Computed values

r2SCAN predicts that orthorhombic Na₃Ag₂AuS₃ [No. 63] (remark: without LO-TO splitting) has a highest optical phonon frequency at Γ of 339 cm^-1.
r²SCAN+rVV10 predicts that trigonal AlSiP [No. 156] has a bulk modulus B0 of 92 GPa.